Calculated properties

When substitutional lanthanum on the barium site (LaBa) (site 1 of 3) in Ba$_{6}$Ga$_{2}$O in P2$_{1}$/c, #14 (1 in 24) is calculated with HSEsol, the average DOS within approximately ±0.4 eV of the Fermi level is 0.751 states/eV per atom. When WMoSi2 in P4mm is calculated with PBEsol, the average DOS within approximately ±0.4 eV of the Fermi level is 0.323 states/eV per atom. When substitutional gold on the lithium site (AuLi) (next to 4 Li and 4 Ni) in Li$_{2}$NiIn in F$\bar{4}$3m, #216 (1 in 16) is calculated with PBEsol, the average DOS within approximately ±0.4 eV of the Fermi level is 0.448 states/eV per atom. We ran HSE06 on a neutral vacancy on the aluminum sublattice (VAl) in RuCuAl$_{4}$ in I4/mmm, #139 (24-atom cell) and found that its average DOS within approximately ±0.4 eV of the Fermi level is 0.357 states/eV per atom. When C15 TaV2 in Fd-3m is calculated with BEEF-vdW, the average DOS within approximately ±0.4 eV of the Fermi level is 1.436 states/eV per atom. When substitutional gold on the palladium site (AuPd) (site 1 of 4) in NbPd$_{9}$Ag$_{2}$ in P4/mmm, #123 (1 in 18) is calculated with r2SCAN+SOC, the average DOS within approximately ±0.4 eV of the Fermi level is 0.741 states/eV per atom. We ran r2SCAN+SOC on VRu$_{2}$Ga in Fm$\bar{3}$m, #225 and found that its average DOS within approximately ±0.4 eV of the Fermi level is 0.223 states/eV per atom. We ran r²SCAN on a neutral B interstitial in Sc2Pd2Ag in P4/mbm (30-atom cell) and found that its average DOS within approximately ±0.4 eV of the Fermi level is 0.576 states/eV per atom. We ran r²SCAN on Sc$_{5}$ZrN$_{6}$ in C2/m, #12 and found that its average DOS within approximately ±0.4 eV of the Fermi level is 0.126 states/eV per atom, its Hill-averaged shear modulus G$_{H}$ is 172.7 GPa, its polycrystalline Young's modulus (Hill) is 411.2 GPa, its ν$_{H}$ is 0.191, its polycrystalline longitudinal sound velocity is 9.675 km s⁻¹ and its S-wave velocity of the polycrystalline material is 5.981 km s⁻¹. When substitutional magnesium on the silver site (MgAg) (site 1 of 2) in Pt$_{5}$Ag$_{3}$ in C2/m, #12 (1 in 9) is calculated with PBEsol, the average DOS within approximately ±0.4 eV of the Fermi level is 0.881 states/eV per atom. We ran vdW-DF3-opt2 on a neutral vacancy on the yttrium sublattice (VY) in Y$_{3}$ZnGa$_{3}$Ge$_{2}$ in P31m, #157 (27-atom cell) and found that its average DOS within approximately ±0.4 eV of the Fermi level is 0.387 states/eV per atom. We ran HSE06 on substitutional niobium on the titanium site (NbTi) in TiW$_{7}$ in P$\bar{4}$m2, #115 (1 in 4) and found that its average DOS within approximately ±0.4 eV of the Fermi level is 0.502 states/eV per atom. When a neutral vacancy on the silicon sublattice (VSi) in La$_{2}$Co$_{2}$Si in R$\bar{3}$m, #166 (35-atom cell) is calculated with r²SCAN, the average DOS within approximately ±0.4 eV of the Fermi level is 0.990 states/eV per atom. When substitutional platinum on the nickel site (PtNi) in RhNiSi$_{2}$ in P4mm, #99 (1 in 8) is calculated with r²SCAN, the average DOS within approximately ±0.4 eV of the Fermi level is 0.347 states/eV per atom. When a neutral vacancy on the phosphorus sublattice (VP) in LiEuPSe$_{4}$ in Ama2, #40 (28-atom cell) is calculated with HSE06, the average DOS within approximately ±0.4 eV of the Fermi level is 0.244 states/eV per atom, the spin polarisation near the Fermi level is 81.11 %, the total spin moment per cell is 27 Bohr magnetons and the maximum local spin moment is 6.812 Bohr magnetons. When a neutral silicon interstitial (Si$_\text{i}$) in Si$_{6}$C in R3m, #160 (42-atom cell) is calculated with PBEsol, the average DOS within approximately ±0.4 eV of the Fermi level is 0.168 states/eV per atom. We ran mBEEF on substitutional cadmium on the iron site (CdFe) in MnFe$_{2}$ZnN in P4/mmm, #123 (1 in 12) and found that its average DOS within approximately ±0.4 eV of the Fermi level is 0.620 states/eV per atom, its spin polarisation near the Fermi level is -36.95 %, its total spin moment per cell is 40.73 Bohr magnetons and its maximum local spin moment is 3.043 Bohr magnetons. When substitutional lead on the arsenic site (PbAs) in BaRu$_{2}$AsP in I4mm, #107 (1 in 5) is calculated with HSE06, the average DOS within approximately ±0.4 eV of the Fermi level is 0.266 states/eV per atom. When IrNi$_{5}$Zn$_{6}$ in Cmmm, #65 is calculated with HSE06, the average DOS within approximately ±0.4 eV of the Fermi level is 0.264 states/eV per atom. When substitutional sulfur on the nitrogen site (SN) (site 2 of 6) in Hf$_{4}$Ti$_{3}$CN$_{6}$ in R3m, #160 (16.7% S) is calculated with optB86b-vdW, the average DOS within approximately ±0.4 eV of the Fermi level is 0.385 states/eV per atom. We ran SG4 on Mg$_{6}$ZnGa in Fmmm, #69 and found that its average DOS within approximately ±0.4 eV of the Fermi level is 0.392 states/eV per atom. We ran WC on a neutral vacancy on the gallium sublattice (VGa) (4-fold site) in Sr$_{3}$Zn$_{8}$Ga$_{3}$ in C2/m, #12 (28-atom cell) and found that its average DOS within approximately ±0.4 eV of the Fermi level is 0.430 states/eV per atom. We ran PBEsol on La$_{6}$Sn$_{3}$O$_{2}$ in I4/mmm, #139 and found that its average DOS within approximately ±0.4 eV of the Fermi level is 0.574 states/eV per atom, its Hill-averaged shear modulus G$_{H}$ is 30.33 GPa, its polycrystalline Young's modulus (Hill) is 78.52 GPa, its single-crystal elastic constant C11 is 98.64 GPa, its single-crystal elastic constant C12 is 51.41 GPa and its single-crystal elastic constant C13 is 38.81 GPa. When substitutional silver on the zinc site (AgZn) in Y$_{2}$CuZnAs$_{2}$O$_{2}$ in P$\bar{4}$m2, #115 (1 in 4) is calculated with vdW-DF2, the average DOS within approximately ±0.4 eV of the Fermi level is 0.257 states/eV per atom. We ran r²SCAN on substitutional cadmium on the palladium site (CdPd) (9-fold site) in Pd$_{3}$Te$_{2}$ in Cmcm, #63 (5.56% Cd) and found that its average DOS within approximately ±0.4 eV of the Fermi level is 0.496 states/eV per atom. We ran BEEF-vdW on ordered W$_{0.75}$Mo$_{0.25}$Mn$_{2}$ in P3m1, #156 and found that its average DOS within approximately ±0.4 eV of the Fermi level is 1.297 states/eV per atom. When neutral antisite lanthanum on the zinc sublattice (LaZn) (8-fold site) in La$_{2}$Au$_{3}$Zn$_{6}$ in P31m, #157 (33-atom cell) is calculated with r²SCAN, the average DOS within approximately ±0.4 eV of the Fermi level is 0.534 states/eV per atom. We ran mTASK on neutral antisite aluminum on the hafnium sublattice (AlHf) (6-fold site) in Hf$_{3}$AlN$_{2}$ in P6$_{3}$/mmc, #194 (48-atom cell) and found that its average DOS within approximately ±0.4 eV of the Fermi level is 0.297 states/eV per atom. When Cl substituting for O (next to 2 Al) in Ca2MnAlO5 in Ima2 (1 in 20) is calculated with HSE06 (remark: doubtful: the cell isn't fully relaxed), the average DOS within approximately ±0.4 eV of the Fermi level is 0.028 states/eV per atom, the spin polarisation near the Fermi level is 100 %, the total spin moment per cell is 17 Bohr magnetons and the maximum local spin moment is 3.739 Bohr magnetons. We ran r2SCAN+rVV10 on a neutral vacancy on the magnesium sublattice (VMg) (site 3 of 3) in Mg$_{5}$Pt$_{6}$Ni in Immm, #71 (36-atom cell) and found that its average DOS within approximately ±0.4 eV of the Fermi level is 0.499 states/eV per atom. When a neutral hafnium interstitial (Hf$_\text{i}$) in Mg$_{3}$Hf$_{3}$Zr in P6$_{3}$/m, #176 (28-atom cell) is calculated with r2SCAN+SOC, the average DOS within approximately ±0.4 eV of the Fermi level is 0.716 states/eV per atom. We ran HSE06 on substitutional tantalum on the yttrium site (TaY) in YPtSn in P31m, #157 (1 in 9) and found that its average DOS within approximately ±0.4 eV of the Fermi level is 0.238 states/eV per atom.